[harmonic transition-state theory on optB88-vdW//rev-vdW-DF2] dissociation AlH2(Me-amd)* → AlH2* + Me-amd* on the Ru(0001) surface, Me-amd: N,N'-dimethylacetamidinate (remark: the same calculation in rev-vdW-DF2 missed its lab check on barriers): log10 of the forward rate constant in s⁻¹ at 200 °C = 5.1, log10 of the forward rate constant in s⁻¹ at 300 °C = 6.0, log10 of the forward rate constant in s⁻¹ at 400 °C = 6.6, 300 °C reverse rate constant per site at unit coverages, log10(k/s⁻¹) = 10.8, log10 of the reactive sticking probability at 300 °C = 0.0
[harmonic transition-state theory on r2SCAN+rVV10//rev-vdW-DF2] reaction cod* + O* → cyclo[CCH2CH2CHCHCH2CH2CH]* + OH* on Rh(211), cod: 1,5-cyclooctadiene (remark: the same calculation in rev-vdW-DF2 missed its lab check on barriers; the slab's lower magnetic state isn't used): log10 k_fwd (s⁻¹ per site, unit coverages) at 200 °C = 2.2, log10 k_fwd (s⁻¹ per site, unit coverages) at 300 °C = 4.1, log10 k_fwd (s⁻¹ per site, unit coverages) at 400 °C = 5.4, 300 °C reverse rate constant per site at unit coverages, log10(k/s⁻¹) = -0.2
[harmonic transition-state theory on rev-vdW-DF2] reaction MoCp(CO)2* → Mo(CO)2* + (Cp)* on Mo(110) (remark: this method missed its lab check on barriers; a much lower path may exist; DFT didn't follow the whole path): log10 of the forward rate constant in s⁻¹ at 200 °C = -4.0, log10 of the forward rate constant in s⁻¹ at 300 °C = -1.1, log10 of the forward rate constant in s⁻¹ at 400 °C = 1.0, 300 °C reverse rate constant per site at unit coverages, log10(k/s⁻¹) = 4.1
[harmonic transition-state theory on rev-vdW-DF2] reaction Ir(acac)* → Ir(CH3C(O)CC(CH3)O)* + H* on Ir(111), acac: acetylacetonate (remark: this method missed its lab check on barriers): log10 of the forward rate constant in s⁻¹ at 200 °C = 5.1, log10 of the forward rate constant in s⁻¹ at 300 °C = 6.5, log10 of the forward rate constant in s⁻¹ at 400 °C = 7.6, 300 °C reverse rate constant per site at unit coverages, log10(k/s⁻¹) = 4.0